{"formula": "Nb₂O₅ (amorphous)", "case": "reaction Nb-O + H2S → Nb-SH + H-O of one molecule with one Nb-O bond, for one 1.83 Å bond taken because it yields a low product, with the molecule placed alongside but not yet reacted, the attacked Nb being bonded to 5 O and the leaving O to 2 Nb at an angle of 109° to that bond", "xc": "r2SCAN+rVV10", "remark": "a learned potential made the glass", "net Bader charge of the niobium atom under attack [e]": 2.72, "AIM charge on the departing oxygen atom [e]": -1.12, "q_Bader(S of the molecule) [e]": -0.01, "atoms-in-molecules (AIM) net charge of the transferred hydrogen [e]": 0.09}